compound; case; method; remark; ΔE_seg from a bulk Mo interstitial site (negative = attractive) [eV]
B at the Σ7 (321)/[1̄11] symmetric tilt GB in bcc Mo; one solute per 0.93 nm² of GB, occupying the Mo site that is most compressed; r²SCAN; this method missed its lab check; -1.74